| formula | space group | system | functional | conduction band minimum below the vacuum level [eV] |
|---|---|---|---|---|
| K2CdSnS4 (100) surface | I-4 | thickness t = 14.5 Å | r2SCAN | 3.8 |
| In2Ga2P3As | P3m1 | (11-20) surface, 8.0 Å film | HSE06 | 3.5 |
| Na4TlI5 (010) surface | Immm | thickness t = 13.2 Å | PBEsol | 2.1 |
| Cs2In2As2O (010) surface | C2/m | thickness t = 10.8 Å | PBEsol | 3.1 |
| RbAgO2 | C2/c | (100) surface, 16.3 Å film | HSE06 | 4.0 |
| LiO (001) surface | Pnma | thickness t = 6.2 Å | PBEsol | 2.2 |
| MgSnCoF6 (11-20) surface | P312 | thickness t = 8.0 Å | r2SCAN | 3.8 |
| orthorhombic AgAlO2 (100) surface | - | thickness t = 13.4 Å | HSE06 | 4.2 |